Relaxed structures from a DFT study of these cases:
- Si on Ga's site with added H near the interface of pseudomorphic Al0.25Ga0.75N on GaN(0001)
- Si on Ga's site near the interface of pseudomorphic Al0.25Ga0.75N on GaN(0001)

They can include metastable forms and reference structures, such as a clean host or a free molecule. Learned potentials proposed many of the starting structures, and made any amorphous part.

A periodic cell (Al20Ga139HN160Si, charge +2), relaxed in r2SCAN:
321
Lattice="12.7344 0 0 0 11.0283 0 0 0 25.7721" pbc="T T T"
N 3.183 1.839 0.672
N 6.369 1.841 0.708
N 9.547 1.839 0.663
N 12.733 1.841 0.718
N 1.589 4.593 0.707
N 4.779 4.593 0.707
N 7.956 4.594 0.709
N 11.14 4.593 0.707
N 3.185 7.352 0.717
N 6.369 7.351 0.663
N 9.547 7.353 0.707
N 12.731 7.351 0.672
N 1.593 10.107 0.738
N 4.775 10.107 0.717
N 7.96 10.11 0.707
N 11.138 10.107 0.717
Ga 1.596 0.934 1.311
Ga 4.777 0.925 1.316
Ga 7.963 0.921 1.323
Ga 11.129 0.925 1.316
Ga 3.186 3.678 1.318
Ga 6.369 3.676 1.335
Ga 9.547 3.67 1.324
Ga 12.73 3.683 1.33
Ga 1.586 6.43 1.315
Ga 4.788 6.431 1.318
Ga 7.953 6.433 1.325
Ga 11.137 6.431 1.319
Ga 3.195 9.183 1.324
Ga 6.374 9.18 1.318
Ga 9.542 9.185 1.331
Ga 12.721 9.178 1.311
N 1.592 0.926 3.321
N 4.78 0.923 3.281
N 7.96 0.917 3.288
N 11.132 0.923 3.281
N 3.185 3.68 3.283
N 6.368 3.676 3.295
N 9.547 3.674 3.287
N 12.731 3.683 3.29
N 1.589 6.427 3.281
N 4.784 6.431 3.282
N 7.956 6.433 3.288
N 11.136 6.431 3.282
N 3.188 9.187 3.329
N 6.372 9.183 3.282
N 9.544 9.185 3.29
N 12.728 9.185 3.321
Ga 1.59 10.109 3.763
Ga 6.376 1.842 3.918
Ga 9.54 1.843 3.921
Ga 3.21 1.855 3.901
Ga 12.706 1.854 3.897
Ga 1.592 4.588 3.915
Ga 4.782 4.595 3.916
Ga 7.959 4.597 3.92
Ga 11.132 4.595 3.916
Ga 3.187 7.318 3.897
Ga 6.371 7.35 3.922
Ga 9.545 7.349 3.918
Ga 12.729 7.32 3.901
Ga 4.806 10.122 3.897
Ga 7.957 10.11 3.917
Ga 11.112 10.122 3.898
N 6.37 1.838 5.879
N 9.547 1.839 5.881
N 3.211 1.859 5.861
N 12.706 1.858 5.859
N 1.591 4.59 5.878
N 4.782 4.593 5.879
N 7.959 4.596 5.88
N 11.134 4.593 5.879
N 3.189 7.314 5.859
N 12.727 7.315 5.862
N 6.367 7.354 5.883
N 9.55 7.353 5.881
N 4.808 10.122 5.859
N 7.958 10.113 5.88
N 11.11 10.122 5.86
N 1.592 10.107 6.259
Ga 1.591 1.064 6.42
Ga 3.311 9.115 6.417
Ga 12.607 9.116 6.419
Ga 4.791 0.927 6.517
Ga 7.958 0.921 6.52
Ga 11.126 0.927 6.517
Ga 3.195 3.697 6.52
Ga 6.374 3.675 6.52
Ga 9.543 3.675 6.52
Ga 12.722 3.696 6.52
Ga 1.591 6.418 6.516
Ga 4.795 6.415 6.521
Ga 7.958 6.429 6.52
Ga 11.12 6.415 6.521
Ga 6.39 9.186 6.521
Ga 9.527 9.185 6.521
Si 1.593 10.106 8.125
N 1.591 0.805 8.435
N 0.096 9.244 8.435
N 3.088 9.243 8.435
N 4.769 0.915 8.466
N 7.958 0.92 8.472
N 11.147 0.915 8.467
N 0.012 3.646 8.475
N 3.169 3.646 8.473
N 6.36 3.682 8.475
N 9.556 3.682 8.473
N 1.591 6.431 8.467
N 7.958 6.44 8.473
N 4.75 6.451 8.474
N 11.166 6.451 8.474
N 6.341 9.195 8.474
N 9.576 9.194 8.477
Ga 3.189 1.81 9.126
Ga 6.369 1.843 9.12
Ga 9.547 1.844 9.118
Ga 12.728 1.809 9.128
Ga 1.592 4.585 9.124
Ga 4.764 4.594 9.119
Ga 7.959 4.599 9.119
Ga 11.15 4.594 9.119
Ga 9.554 7.35 9.122
Ga 0.025 7.358 9.126
Ga 3.157 7.356 9.128
Ga 6.362 7.351 9.12
Ga 4.76 10.127 9.127
Ga 7.957 10.112 9.119
Ga 11.16 10.127 9.128
H 1.566 10.124 10.268
N 0.008 1.829 11.066
N 3.173 1.832 11.061
N 6.361 1.833 11.067
N 9.554 1.835 11.062
N 1.593 4.601 11.069
N 4.768 4.596 11.065
N 7.96 4.595 11.067
N 11.142 4.596 11.065
N 9.551 7.349 11.068
N 0.001 7.363 11.061
N 3.179 7.36 11.065
N 6.364 7.352 11.063
N 4.766 10.107 11.065
N 7.955 10.11 11.065
N 11.153 10.106 11.066
N 1.585 10.113 11.278
Ga 4.772 0.92 11.726
Ga 7.959 0.921 11.717
Ga 11.139 0.92 11.726
Ga 3.183 3.679 11.72
Ga 6.366 3.676 11.706
Ga 9.549 3.674 11.717
Ga 12.732 3.68 11.709
Ga 1.588 6.435 11.728
Ga 4.778 6.431 11.718
Ga 7.956 6.432 11.718
Ga 11.14 6.43 11.718
Ga 6.37 9.187 11.717
Ga 9.544 9.188 11.706
Ga 1.592 0.967 11.778
Ga 3.22 9.169 11.76
Ga 12.691 9.165 11.777
N 6.365 3.676 13.644
N 12.732 3.674 13.646
N 9.55 9.192 13.644
N 1.621 0.946 13.707
N 4.74 0.936 13.673
N 7.988 0.937 13.668
N 11.112 0.935 13.673
N 3.182 3.638 13.67
N 9.55 3.64 13.668
N 1.559 6.452 13.674
N 4.802 6.451 13.668
N 7.926 6.452 13.669
N 11.174 6.451 13.669
N 12.725 9.15 13.706
N 3.188 9.186 13.68
N 6.364 9.156 13.667
Al 3.188 1.843 14.301
Ga 6.367 1.84 14.297
Al 9.548 1.839 14.283
Ga 12.726 1.844 14.315
Ga 1.59 4.592 14.3
Ga 4.776 4.595 14.297
Ga 7.957 4.595 14.294
Ga 11.14 4.595 14.297
Ga 3.184 7.345 14.314
Al 12.731 7.345 14.301
Al 6.366 7.352 14.282
Ga 9.549 7.353 14.296
Ga 1.591 10.108 14.319
Ga 4.781 10.111 14.313
Ga 7.958 10.109 14.296
Ga 11.132 10.111 14.314
N 3.185 1.839 16.184
N 9.55 1.837 16.171
N 6.366 1.873 16.246
N 1.56 4.576 16.249
N 4.805 4.577 16.246
N 7.927 4.577 16.244
N 11.172 4.577 16.246
N -0.001 7.348 16.184
N 6.365 7.353 16.17
N 9.55 7.388 16.245
N 7.989 10.091 16.245
N 12.731 1.875 16.259
N 3.182 7.385 16.258
N 1.621 10.091 16.261
N 4.745 10.092 16.257
N 11.108 10.092 16.258
Ga 1.597 0.925 16.866
Ga 4.771 0.924 16.865
Ga 7.964 0.922 16.856
Ga 11.132 0.924 16.865
Ga 3.183 3.671 16.862
Al 6.366 3.676 16.851
Ga 9.549 3.668 16.855
Al 12.732 3.678 16.858
Ga 1.584 6.433 16.866
Ga 4.783 6.435 16.86
Ga 7.951 6.436 16.854
Ga 11.145 6.435 16.861
Al 3.184 9.189 16.86
Ga 6.368 9.181 16.86
Al 9.547 9.189 16.856
Ga 12.731 9.181 16.865
N -0.001 3.676 18.745
N 6.365 3.676 18.739
N 3.182 9.19 18.748
N 9.549 9.19 18.743
N 1.623 0.938 18.817
N 4.742 0.938 18.816
N 7.991 0.938 18.809
N 11.108 0.938 18.816
N 3.182 3.638 18.814
N 9.55 3.637 18.808
N 1.558 6.451 18.817
N 4.808 6.452 18.813
N 7.925 6.452 18.808
N 11.174 6.452 18.813
N 6.366 9.152 18.812
N 12.733 9.152 18.817
Al 3.183 1.838 19.418
Ga 6.367 1.845 19.415
Al 9.549 1.838 19.414
Ga 12.733 1.845 19.419
Ga 1.585 4.591 19.42
Ga 4.781 4.591 19.416
Ga 7.952 4.591 19.412
Ga 11.146 4.591 19.416
Ga 3.183 7.358 19.419
Al 6.367 7.351 19.414
Ga 9.548 7.358 19.415
Al 12.732 7.351 19.418
Ga 1.596 10.105 19.42
Ga 4.769 10.105 19.418
Ga 7.963 10.106 19.415
Ga 11.135 10.105 19.418
N 3.182 1.837 21.308
N 9.55 1.838 21.303
N -0.001 7.353 21.307
N 6.366 7.352 21.303
N -0.001 1.875 21.377
N 6.366 1.875 21.373
N 1.558 4.576 21.377
N 4.807 4.576 21.373
N 7.925 4.576 21.369
N 11.174 4.576 21.373
N 3.183 7.39 21.377
N 9.55 7.39 21.373
N 1.623 10.09 21.379
N 4.741 10.089 21.377
N 7.991 10.09 21.373
N 11.109 10.09 21.377
Ga 1.597 0.922 21.975
Ga 4.769 0.922 21.972
Ga 7.964 0.922 21.969
Ga 11.134 0.922 21.972
Ga 3.183 3.668 21.971
Al 6.367 3.676 21.971
Ga 9.548 3.669 21.969
Al 12.732 3.676 21.973
Ga 1.584 6.437 21.973
Ga 4.782 6.436 21.971
Ga 7.952 6.435 21.969
Ga 11.147 6.436 21.971
Al 3.182 9.19 21.977
Ga 6.367 9.182 21.97
Al 9.549 9.189 21.972
Ga 12.733 9.183 21.975
N 1.625 0.937 23.941
N 4.74 0.938 23.935
N 7.993 0.939 23.929
N 11.107 0.938 23.935
N 3.183 3.635 23.933
N 9.549 3.636 23.929
N 6.367 3.676 23.866
N 12.732 3.675 23.87
N 1.556 6.453 23.936
N 4.809 6.453 23.932
N 7.923 6.452 23.928
N 11.176 6.453 23.932
N 6.366 9.15 23.932
N 0 9.151 23.941
N 3.181 9.191 23.877
N 9.55 9.19 23.869
Al 3.184 1.839 24.534
Ga 6.369 1.843 24.52
Al 9.547 1.839 24.531
Ga 12.731 1.843 24.523
Ga 1.587 4.591 24.519
Ga 4.78 4.592 24.52
Ga 7.954 4.593 24.522
Ga 11.142 4.592 24.52
Al 12.732 7.35 24.534
Ga 3.184 7.353 24.522
Al 6.368 7.351 24.531
Ga 9.548 7.354 24.52
Ga 1.594 10.107 24.528
Ga 4.774 10.107 24.522
Ga 7.961 10.108 24.52
Ga 11.135 10.107 24.523

A periodic cell (Al20Ga139HN160Si, charge +1, net moment 1 μB), relaxed in r2SCAN:
321
Lattice="12.7344 0 0 0 11.0283 0 0 0 25.7721" pbc="T T T"
N -0.001 1.842 0.711
N 3.185 1.84 0.665
N 6.366 1.841 0.712
N 9.551 1.84 0.666
N 1.59 4.596 0.715
N 4.776 4.596 0.712
N 7.957 4.596 0.71
N 11.144 4.596 0.712
N 0 7.353 0.667
N 3.183 7.355 0.712
N 6.366 7.354 0.666
N 9.551 7.356 0.712
N 1.593 10.11 0.713
N 4.774 10.111 0.711
N 7.96 10.11 0.711
N 11.14 10.111 0.712
Ga 1.597 0.927 1.326
Ga 4.77 0.924 1.333
Ga 7.963 0.924 1.331
Ga 11.137 0.925 1.331
Ga -0.001 3.677 1.343
Ga 3.184 3.671 1.331
Ga 6.367 3.678 1.342
Ga 9.55 3.672 1.33
Ga 1.587 6.438 1.333
Ga 4.78 6.437 1.331
Ga 7.953 6.437 1.329
Ga 11.147 6.438 1.332
Ga 3.186 9.191 1.337
Ga 6.367 9.186 1.331
Ga 9.549 9.193 1.342
Ga 12.732 9.186 1.327
N 1.594 0.927 3.287
N 4.772 0.922 3.296
N 7.96 0.923 3.29
N 11.142 0.925 3.295
N 0 3.677 3.301
N 3.184 3.675 3.293
N 6.366 3.68 3.297
N 9.55 3.678 3.29
N 1.59 6.439 3.298
N 4.776 6.437 3.292
N 7.956 6.437 3.288
N 11.146 6.438 3.295
N 3.186 9.193 3.294
N 6.365 9.192 3.293
N 9.55 9.195 3.299
N 12.732 9.192 3.291
Ga 0.002 1.839 3.923
Ga 3.183 1.84 3.927
Ga 6.368 1.842 3.92
Ga 9.548 1.843 3.923
Ga 1.593 4.596 3.917
Ga 4.775 4.598 3.921
Ga 7.959 4.599 3.919
Ga 11.141 4.597 3.919
Ga 0 7.358 3.923
Ga 3.187 7.358 3.918
Ga 6.367 7.355 3.923
Ga 9.547 7.355 3.916
Ga 1.594 10.116 3.893
Ga 4.776 10.112 3.923
Ga 7.956 10.114 3.921
Ga 11.141 10.115 3.917
N 0.009 1.836 5.898
N 3.176 1.835 5.898
N 6.366 1.843 5.88
N 9.55 1.844 5.883
N 1.593 4.597 5.88
N 4.771 4.6 5.885
N 7.958 4.6 5.88
N 11.146 4.598 5.884
N 0.003 7.369 5.903
N 3.186 7.369 5.891
N 6.366 7.356 5.883
N 9.547 7.357 5.877
N 1.597 10.119 5.856
N 4.767 10.111 5.895
N 7.956 10.113 5.884
N 11.146 10.115 5.891
Ga 1.593 0.907 6.503
Ga 4.781 0.925 6.51
Ga 7.957 0.925 6.511
Ga 11.137 0.93 6.508
Ga 0.003 3.679 6.512
Ga 3.183 3.678 6.511
Ga 6.367 3.682 6.512
Ga 9.547 3.683 6.511
Ga 1.603 6.43 6.492
Ga 4.777 6.438 6.51
Ga 7.956 6.436 6.51
Ga 11.132 6.436 6.494
Ga 0.015 9.221 6.47
Ga 3.17 9.205 6.499
Ga 6.365 9.192 6.511
Ga 9.547 9.192 6.506
N 1.593 0.767 8.526
N 4.777 0.923 8.469
N 7.958 0.925 8.47
N 11.142 0.928 8.469
N 0.013 3.659 8.481
N 3.171 3.655 8.474
N 6.362 3.687 8.474
N 9.555 3.69 8.473
N 1.598 6.436 8.46
N 7.959 6.442 8.471
N 4.756 6.453 8.473
N 11.16 6.462 8.465
N 6.344 9.195 8.473
N 9.57 9.196 8.473
N 0.133 9.298 8.502
N 3.049 9.271 8.523
Ga 0.024 7.41 8.961
Ga 3.197 1.823 9.112
Ga 6.371 1.848 9.108
Ga 9.544 1.849 9.104
Ga 12.725 1.823 9.116
Ga 1.599 4.59 9.108
Ga 4.768 4.599 9.108
Ga 7.957 4.604 9.11
Ga 11.145 4.6 9.101
Ga 3.171 7.358 9.11
Ga 6.364 7.356 9.106
Ga 9.546 7.356 9.104
Si 1.598 10.117 9.097
Ga 4.772 10.133 9.114
Ga 7.953 10.117 9.104
Ga 11.139 10.138 9.102
H 12.706 6.236 10.693
N 1.58 10.083 10.895
N 0.007 7.221 11.005
N -0.001 1.831 11.065
N 3.181 1.826 11.056
N 6.366 1.837 11.064
N 9.553 1.831 11.057
N 1.595 4.606 11.073
N 4.768 4.595 11.065
N 7.961 4.596 11.067
N 11.141 4.611 11.071
N 3.208 7.361 11.06
N 6.364 7.357 11.058
N 9.52 7.36 11.064
N 4.777 10.116 11.061
N 7.953 10.114 11.061
N 11.149 10.087 11.053
Ga 1.594 0.928 11.691
Ga 4.783 0.923 11.715
Ga 7.956 0.921 11.71
Ga 11.134 0.92 11.713
Ga 3.191 3.663 11.712
Ga 6.367 3.674 11.699
Ga 9.542 3.662 11.71
Ga 12.733 3.673 11.714
Ga 4.801 6.427 11.714
Ga 7.931 6.428 11.715
Ga 3.205 9.192 11.683
Ga 6.369 9.189 11.711
Ga 9.53 9.194 11.704
Ga 12.731 9.233 11.696
Ga 1.723 6.406 11.787
Ga 10.997 6.409 11.792
N 1.621 0.913 13.639
N 0.001 3.668 13.65
N 6.366 3.674 13.643
N 0.012 9.131 13.617
N 3.176 9.19 13.618
N 9.549 9.185 13.643
N 4.745 0.933 13.665
N 7.989 0.934 13.665
N 11.113 0.924 13.663
N 3.182 3.63 13.666
N 9.552 3.634 13.667
N 1.573 6.444 13.693
N 4.806 6.448 13.668
N 7.926 6.447 13.671
N 11.163 6.447 13.696
N 6.365 9.15 13.666
Ga 0 1.825 14.289
Al 3.185 1.827 14.272
Ga 6.368 1.838 14.292
Al 9.548 1.831 14.278
Ga 1.595 4.573 14.308
Ga 4.777 4.588 14.294
Ga 7.956 4.589 14.294
Ga 11.14 4.574 14.309
Al 0.002 7.339 14.281
Al 6.366 7.349 14.282
Ga 3.2 7.358 14.308
Ga 9.531 7.357 14.316
Ga 1.599 10.099 14.293
Ga 4.777 10.109 14.287
Ga 7.955 10.11 14.293
Ga 11.137 10.1 14.286
N 3.179 1.83 16.16
N 9.552 1.832 16.166
N 0.002 1.867 16.237
N 6.365 1.87 16.242
N 1.56 4.572 16.25
N 4.804 4.573 16.244
N 7.928 4.572 16.244
N 0 7.35 16.162
N 6.366 7.348 16.169
N 3.185 7.388 16.248
N 1.62 10.083 16.234
N 4.74 10.086 16.236
N 7.989 10.088 16.242
N 11.116 10.082 16.232
N 11.174 4.571 16.25
N 9.547 7.385 16.255
Al 6.366 3.671 16.85
Ga 1.597 0.917 16.854
Ga 4.768 0.918 16.851
Ga 7.964 0.919 16.854
Ga 11.136 0.917 16.851
Al 0 3.668 16.854
Ga 3.185 3.661 16.856
Ga 9.547 3.662 16.858
Ga 1.586 6.433 16.856
Ga 4.784 6.431 16.858
Ga 7.948 6.43 16.86
Ga 11.148 6.433 16.858
Ga -0.001 9.177 16.858
Al 3.184 9.188 16.854
Ga 6.365 9.179 16.854
Al 9.549 9.189 16.852
N -0.001 3.671 18.738
N 6.366 3.673 18.736
N 3.182 9.189 18.737
N 9.551 9.189 18.737
N 1.624 0.933 18.803
N 4.741 0.935 18.802
N 7.992 0.935 18.805
N 11.11 0.933 18.802
N 3.183 3.633 18.805
N 9.55 3.634 18.807
N 1.558 6.449 18.805
N 4.807 6.449 18.807
N 7.925 6.449 18.809
N 11.176 6.449 18.806
N 0 9.149 18.805
N 6.366 9.15 18.805
Ga -0.001 1.84 19.415
Al 3.183 1.834 19.413
Ga 6.366 1.842 19.413
Al 9.55 1.834 19.412
Ga 1.586 4.588 19.415
Ga 4.781 4.588 19.416
Ga 7.952 4.588 19.417
Ga 11.148 4.588 19.416
Al 0 7.349 19.415
Ga 3.183 7.356 19.416
Al 6.366 7.35 19.414
Ga 9.55 7.357 19.415
Ga 1.597 10.103 19.417
Ga 4.769 10.104 19.415
Ga 7.964 10.104 19.414
Ga 11.136 10.103 19.416
N 3.183 1.836 21.298
N 9.551 1.836 21.298
N 0 7.351 21.3
N 6.367 7.351 21.3
N 0 1.874 21.369
N 6.367 1.874 21.367
N 1.558 4.575 21.368
N 4.807 4.574 21.369
N 7.926 4.574 21.37
N 11.175 4.575 21.369
N 3.183 7.389 21.369
N 9.551 7.389 21.369
N 1.624 10.089 21.37
N 4.742 10.089 21.369
N 7.991 10.089 21.368
N 11.11 10.088 21.369
Ga 1.598 0.922 21.975
Ga 4.769 0.922 21.973
Ga 7.965 0.922 21.973
Ga 11.135 0.921 21.974
Al -0.001 3.675 21.974
Ga 3.183 3.667 21.974
Al 6.366 3.674 21.974
Ga 9.55 3.667 21.974
Ga 1.585 6.435 21.975
Ga 4.782 6.435 21.974
Ga 7.952 6.436 21.974
Ga 11.148 6.436 21.974
Ga -0.001 9.181 21.976
Al 3.183 9.189 21.975
Ga 6.367 9.181 21.974
Al 9.55 9.189 21.975
N 1.626 0.939 23.93
N 4.74 0.939 23.928
N 7.993 0.939 23.929
N 11.107 0.939 23.929
N 3.183 3.636 23.929
N 9.551 3.636 23.929
N 0 3.676 23.866
N 6.366 3.676 23.866
N 1.556 6.453 23.93
N 4.81 6.453 23.929
N 7.924 6.454 23.929
N 11.177 6.453 23.93
N -0.001 9.15 23.931
N 3.183 9.19 23.867
N 6.367 9.15 23.929
N 9.55 9.19 23.866
Ga -0.001 1.843 24.529
Al 3.184 1.839 24.538
Ga 6.367 1.843 24.53
Al 9.55 1.838 24.539
Ga 1.588 4.593 24.531
Ga 4.779 4.593 24.529
Ga 7.955 4.593 24.528
Ga 11.146 4.593 24.53
Al 0 7.352 24.539
Ga 3.183 7.356 24.529
Al 6.367 7.353 24.538
Ga 9.55 7.357 24.53
Ga 1.595 10.107 24.529
Ga 4.772 10.108 24.529
Ga 7.962 10.107 24.529
Ga 11.138 10.108 24.529
